Calculated properties

DFT-r2SCAN gives a neutral missing Ge atom (site 3 of 4) in Ge₂Si₃C₂ [Cm, monoclinic] (relative to the pure elements, supercell of 42 atoms) a ΔE_f of 4.13 eV.

DFT (LDA) predicts that a neutral vanadium-on-In antisite defect in Mg₂InVO₆ [R3, rhombohedral] (relative to the pure elements, supercell of 40 atoms) (remark: doubtful: it includes the strain energy of another functional's geometry) has a ΔE_f of -2.21 eV.

DFT-r2SCAN gives a neutral missing Rh atom in FeRh₂Pt [P4/mmm, tetragonal] (32-atom simulation cell) (remark: doubtful) a total magnetization of the cell of 34.19 μB.

HISS gives a (101̄1)-oriented MgRh₂Bi₄ surface [R3̄m, rhombohedral] (7.7-Å-thick slab) (remark: doubtful: it includes the strain energy of another functional's geometry) a specific surface energy of 0.72 J/m2.

MGGAC predicts that Ti₄WC₄N [R3̄m, rhombohedral] has a density of states within about 0.4 eV of the Fermi energy of 0.296 states/eV per atom.

DFT-PBEsol predicts that P at the Se position (next to 3 Cr and 1 In) in InCr₄CoSe₈ [I4̄m2, tetragonal] (1 of 16 replaced) has a substitution energy E_sub of 0.51 eV.

DFT-PBEsol gives In substituting for Ge in YMnGeO5 [P-1] (1 in 4) a substitution energy E_sub of 1.42 eV.

vdW-DF2 predicts that Pt substituting for Rh in CrRh3 [Pm-3m] (16.7% Pt) has a density of states within about 0.4 eV of the Fermi energy of 1.372 states/eV per atom, a DOS spin polarization near E_F of 30.52 %, a total magnetization of the cell of 3.942 μB and a largest on-site spin moment of 2.897 μB.